First-principles data

crystal; symmetry; system; theory; remark; result
KNaAgSbS4; I-4; (100) surface; r²SCAN+rVV10; perhaps lowered by a distortion; γ_surf 0.34 J m-2
NaRuO4; I41/a; -; DFT-r2SCAN; -; volume 13.4 Å³/atom
K3SbO4; P-1; -; r²SCAN+rVV10; -; K0 47 GPa
monoclinic perovskite bismuth scandate; -; neutral missing O atom (VO), O-rich conditions; DFT-r2SCAN; -; formation energy E_f 4.60 eV
Ta7PtB8; Pmmn; -; DFT-r2SCAN; -; "ΔE vs. competing phases 9 meV/atom; cohesive energy Ec 7.76 eV/atom; DOS at the Fermi level 0.24 per eV per atom"
monoclinic Sc₄Ta₂C₅; C2/m, #12; -; DFT-r2SCAN; -; K0 163 GPa
triclinic CuMg₆Ni₁₁O₁₈; P1, #1; -; r²SCAN+U; -; net magnetic moment μ 0.03 μB/atom
rhombohedral HfNi₄Cu; R3m, #160; -; r²SCAN, from the Fermi surface; -; average Drude plasma frequency 3.00 eV
Ti2AlC; R-3m; -; DFT-r2SCAN; -; E_form -0.61 eV/atom
Cu6Au3Si; C2/m; -; DFT-r2SCAN; -; "shear modulus 34 GPa; tensile modulus 94 GPa"
ScAg12; Im-3; (110) surface; DFT-r2SCAN; -; γ_surf 0.89 J m-2
V3GaC; Cmcm; (130) surface; DFT-r2SCAN; -; workfunction 4.71 eV
hexagonal V₃B₈; P6/mmm, #191; (0001) surface; DFT-PBEsol; -; workfunction 6.40 eV
rhombohedral YTi₃₀C₃₁; R3̄, #148; -; DFT-r2SCAN; -; net magnetic moment μ 0.00 μB/atom
LiAcMo6Se6S2; P1; -; DFT-HSE06; -; calculated lowest direct bandgap 1.62 eV
monoclinic NaTiO(PO₄); P2₁/c, #14; -; DFT-r2SCAN; -; K0 97 GPa